{"compound": "stibnite Sb2S3", "space_group": "Pnma", "system": "Be substituting for Sb (5-fold site), 1 in 16", "method": "rVV10", "ΔE_sub [eV]": 0.25}
{"compound": "Zn4TeS3", "space_group": "P-43m, cubic", "method": "PBEsol+U", "remark": "doubtful: it includes the strain energy of another functional's geometry", "ΔE_mix vs. F-43m ZnS and F-43m ZnTe [meV per atom]": 51.53}